Computed values

With DFT-PBEsol, we obtain for ferroelectric LiNbO3 [R3c, No. 161] a lowest optical phonon frequency at Γ (imaginary shown as negative) of 147.9 cm^-1.
In the lab, InSb (F-43m) shows a thermal conductivity of 18 W/(m K) (1e+17 carriers per cm³, 273 K, n-type). In the lab, unstrained InSb (F-43m) shows a thermal conductivity of 0.18 W/(cm K), or 18 W/(m K) (300 K). In the lab, unstrained InSb (zincblende, F-43m) shows a thermal conductivity of 18 W/(m K) (298 K). With DFT-r2SCAN, we obtain for InSb-I (+2.4% uniaxial strain along [001]) a lowest optical phonon frequency at Γ (imaginary shown as negative) of 171.2 cm^-1, an orientation-averaged phonon thermal conductivity at 300 K of 15.78 W/mK, a κ_L (⊥ c, 300 K) of 15.63 W/mK, a c-axis lattice thermal conductivity at 300 K of 16.08 W/mK and an isotropic average of the lattice thermal conductivity tensor at 300 K in the absence of isotopic disorder of 15.89 W/mK.
Calculations on WTe2 [P-6m2, No. 187] with rVV10 yield a V/N of 28.9 A^3/atom.
With DFT-r2SCAN, we obtain for Mg2BN2Br [C2/c] a lowest optical phonon frequency at Γ (imaginary shown as negative) of 66.59 cm^-1, an average ε_∞ of 3.491 and a direction-averaged n(0) of 1.869.
With SevenNet-0+D3(BJ) (machine-learned potential), we obtain for LuSc3S4F4 [I4mm, No. 107] a bulk modulus of 126 GPa.
Experiment gives NaNO2 (Imm2) a formation enthalpy of -359 kJ/mol (rhombic, 298 K). Calculations on NaNO2 [Imm2] with DFT-r2SCAN yield a formation energy per atom of -0.93 eV atom⁻¹.
Experimentally, unstrained ZnS (β, F-43m) has a band gap of 3.54 eV (300 K). With DFT-r2SCAN, we obtain for zincblende ZnS [F-43m, No. 216] (+1% biaxial strain in the (110) plane) a theoretical bandgap energy of 2.60 eV.
With DFT-r2SCAN, we obtain for Ag2SrGeCl6 [R3, No. 146] a V/N of 26.6 A^3/atom.
With r2SCAN+D3(BJ), we obtain for HfTaVSi6 [P2, No. 3] a DOS near E_F (about ±0.2 eV) of 0.245 states/eV per atom.
With CAM-B3LYP+SOC, we obtain for CsAgPo [P4/nmm] (+3% biaxial strain in the (001) plane, other dimensions held) a theoretical minimum vertical band gap of 2.364 eV, a strain energy of 7.596 meV per atom and an average in-plane normal stress (+ tensile, − compressive) of 0.960 GPa.
Calculations on Zr3TaC2N2 [R-3m, No. 166] (+3% biaxial strain in the (0001) plane) with DFT-PBEsol yield a DOS near E_F (about ±0.2 eV) of 0.310 states/eV per atom, a strain energy of 32.96 meV per atom and an average in-plane normal stress (+ tensile, − compressive) of 14.49 GPa.
Calculations on 2H-NbS2 [P6_3/mmc, No. 194] (+3% uniaxial strain along [11-20]) with HSE06+D3(BJ) yield a lowest optical phonon frequency at Γ (imaginary shown as negative) of 44.18 cm^-1.